Calculated properties

Formula; Space group; Method; Remark; Formation energy [eV per atom]
CoCu2Al3; #164; HSE06; doubtful: it includes the strain energy of another functional's geometry; -0.26
Ba2CuAs2; Cmc21; MS1; doubtful: it includes the strain energy of another functional's geometry; -0.85
SrNiF6; #148; PBEsol; -; -2.42
Pb2Zn2S3Te; #160; SevenNet-l3i5 (machine-learned potential); -; -0.49
LiMgCoPb; #216; MACE-MPA-0 (machine-learned potential); -; 0.00
Hf4VC2N3; I4mm; SevenNet-l3i5 (machine-learned potential); -; -1.31
Ag2AlGaS2Te2; #5; PET-MAD-S 1.6 (machine-learned potential); -; -0.56
In3Al2P5; #12; PBEsol; -; -0.14